Simulation summary

[r²SCAN] In3TaTe4 (I-43m, #217): net magnetization = 0.00 μB/atom
[r²SCAN] Hf2TlB3 (P-3m1, #164): net magnetization = 0.00 μB/atom
[r²SCAN] Ba20OTe19 (P-1): net magnetization = 0.00 μB/atom
[r²SCAN+rVV10] BaAg2Se2 (I4/mmm, #139): net magnetization = 0.00 μB/atom